When Mg6AlGa (P4/mmm) is calculated with OFR2, the density of states within about 0.2 eV of the Fermi energy is 0.413 states/eV per atom. When CaLaAu2As2 (P-3m1, No. 164) is calculated with HSE, the density of states within about 0.2 eV of the Fermi energy is 0.305 states/eV per atom. We ran HSE on V2TiMoSi4 (Pmm2, No. 25) (remark: doubtful: it relaxed to a cell whose proportions differ from the given one's by over 8%) and found that its density of states within about 0.2 eV of the Fermi energy is 0.335 states/eV per atom. We ran GGA-PBEsol on SrCaPt3Zn (R3m) (+1.5% uniaxial strain along [1-100]) and found that its density of states within about 0.2 eV of the Fermi energy is 0.286 states/eV per atom, its strain energy is 2.181 meV atom⁻¹ and its uniaxial stress σ (positive in tension) is 2.450 GPa. When Y3GaSe2 (Immm) (-1% biaxial strain in the (001) plane) is calculated with r²SCAN, the density of states within about 0.2 eV of the Fermi energy is 0.197 states/eV per atom, the strain energy is 2.203 meV atom⁻¹ and the average in-plane normal stress (+ tensile, − compressive) is -1.455 GPa. We ran r²SCAN+D3(BJ)-ATM on Ti3Pd5 (P4/mmm, No. 123) and found that its density of states within about 0.2 eV of the Fermi energy is 0.620 states/eV per atom. When Zr3W3Ge2Si (P-62m) is calculated with HSE, the density of states within about 0.2 eV of the Fermi energy is 0.667 states/eV per atom, the G_VRH is 88.34 GPa, the E_Hill is 229.7 GPa, the single-crystal elastic constant C11 is 298.4 GPa, the single-crystal elastic constant C12 is 139.0 GPa and the single-crystal elastic constant C13 is 147.6 GPa. We ran LDA on Ti2PdN (P63/mmc, No. 194) and found that its density of states within about 0.2 eV of the Fermi energy is 0.820 states/eV per atom. When CdAgCu (I4mm) is calculated with HISS+SOC, the density of states within about 0.2 eV of the Fermi energy is 0.229 states/eV per atom and the mean Fermi velocity ⟨v_F⟩ is 14.19 10⁵ m/s. When ZrTiMoCu (F-43m, No. 216) is calculated with HSE, the density of states within about 0.2 eV of the Fermi energy is 0.632 states/eV per atom and the mean Fermi velocity ⟨v_F⟩ is 4.041 10⁵ m/s. We ran HSE on CoSnSi (P21/m, No. 11) and found that its density of states within about 0.2 eV of the Fermi energy is 0.244 states/eV per atom. We ran MS2 on Ag5Se (P-62m, No. 189) and found that its density of states within about 0.2 eV of the Fermi energy is 0.169 states/eV per atom. We ran BEEF-vdW on BaTiMnP2O (Pmmm, No. 47) and found that its density of states within about 0.2 eV of the Fermi energy is 0.524 states/eV per atom, its spin polarisation of the electronic states near the Fermi level is 2.09 % and its maximum local spin moment is 3.196 Bohr magnetons. When MgScTi (P3m1, No. 156) (keeping the MgScZr lattice) is calculated with LDA, the density of states within about 0.2 eV of the Fermi energy is 1.248 states/eV per atom and the mean Fermi velocity ⟨v_F⟩ is 1.402 10⁵ m/s. When ordered LaIn0.5Al0.5 (P4/mmm, No. 123) is calculated with WC, the density of states within about 0.2 eV of the Fermi energy is 0.529 states/eV per atom and the mean Fermi velocity ⟨v_F⟩ is 3.249 10⁵ m/s. When Ag4Si (I-42m) is calculated with HSE, the density of states within about 0.2 eV of the Fermi energy is 0.098 states/eV per atom, the G_VRH is 31.47 GPa, the E_Hill is 83.56 GPa, the single-crystal elastic constant C11 is 98.24 GPa, the single-crystal elastic constant C12 is 65.04 GPa and the single-crystal elastic constant C13 is 67.39 GPa.